* Mn2Fe7Si3 in P-3m1, (10-11) surface: r²SCAN γ_surf 2.23 J/m²
* tetragonal NiSb2O6 in #136, (100)-oriented surface: r2SCAN+U γ_surf 1.48 J/m²
* orthorhombic HfTa2Fe2CuInSb2 in #44, (010)-oriented surface, no spin: r²SCAN γ_surf 2.04 J/m²
* AcI3 in P21/m, (001) surface: r2SCAN+rVV10 γ_surf 0.08 J/m²
* TiRe2FeAl2 in C2/m, (110) surface: r²SCAN γ_surf 2.27 J/m²
* NiIr7 in Fm-3m, (110) surface: r²SCAN γ_surf 2.88 J/m²
* CaPd3Se4 in Pm-3n, (100) surface: r²SCAN γ_surf 0.63 J/m²
* tetragonal YSi in #141, (110)-oriented surface: r2SCAN+rVV10 γ_surf 1.27 J/m²
* tetragonal K2Sn2O3 in #134, (001)-oriented surface: r²SCAN γ_surf 0.54 J/m²
* hexagonal K2Hf3Pd9As3P4 in #174, (10-10)-oriented surface: r2SCAN+rVV10 γ_surf 0.93 J/m²
* orthorhombic HfNi in #62, (102)-oriented surface, no spin: r²SCAN γ_surf 2.09 J/m²
* triclinic Hf2Zr4SiBr12 in #2, (001)-oriented surface: r2SCAN+rVV10 γ_surf 0.23 J/m²